Calculated properties

Compound & Symmetry & expt. & Theory & Result \\
\hline
Cu3SbSe4 & I-42m & band gap = 0.3 eV (direct, approximate) & r2SCAN+rVV10 & computed bandgap 0.00 eV \\
Hf4As8O27 & P1 & - & r²SCAN & magnetic moment 0.00 μB per atom \\
ScMn6Sn7 & Cm & - & r²SCAN & computed bandgap 0.00 eV \\
Cs16Ag8Bi7IBr48 & I4/m & - & HSEsol & crystal density 4.97 g/cm^3 \\